Calculated properties

Q: What does r2SCAN give for N diffusion along the coincidence interface of Rh(111) with O-terminated α-quartz SiO2(0001) (matched at 13:4 surface cells, rotated by 13.9°, SiO2 strained by -1.5% and -1.5%) (remark: this method missed its lab check; an idealized interface; some host atoms leave their sites in the lowest form)?
A: The energy of the interstitial N above the most stable state of N there is 0.00 eV.